DFT results

With MPB, on r2SCAN with the gap of HSE06, we obtain for Ba4Zr3TiO12 (P4/mmm) a minimum waveguide pitch (two guides, λ = 532 nm) of 834 nm.